{"formula": "trigonal Pb₂Bi₂Te₂Se₂S", "sg": "P3̄m1", "xc": "HSE06+D3", "net spin moment [Bohr magnetons per atom]": 0.00}
{"formula": "orthorhombic NH₄LiSeO₄", "sg": "Pna2₁", "xc": "r²SCAN", "conduction-band density of states effective mass [m_e]": 0.64, "valence-band DOS effective mass [m_e]": 8.54, "smallest vertical gap to the next band up among states near the conduction band edge [eV]": 0.77, "lightest principal electron mass [m_e]": 0.65, "electron effective mass in the heaviest direction [m_e]": 0.66, "abs(Ec↑ − Ec↓) [eV]": 0.00}